BiInO₃ (space group Cm, No. 8) by r²SCAN+D4 → E_f -1.54 eV per atom